monoclinic SnZrGe2O8 in P2/m, monoclinic was studied in PBEsol, where its hole mass (harmonic mean over directions) equals 1.490 m_e.

Within PBEsol, cubic ordered CdTe0.75Se0.25 in P-43m, cubic is found to have a hole mass (harmonic mean over directions) of 0.125 m_e.

rhombohedral SnTi3Y4O14 in R-3m, rhombohedral was studied in PBEsol (remark: doubtful), where its hole mass (harmonic mean over directions) equals 1.106 m_e.

Within GFN1-xTB (tight binding), TiO2(B) (+3% biaxial strain in the (001) plane) (remark: doubtful) is found to have a hole mass (harmonic mean over directions) of 2.629 m_e. In experiments on unstrained TiO2 (anatase, I41/amd), the hole mass is 0.8 m_e.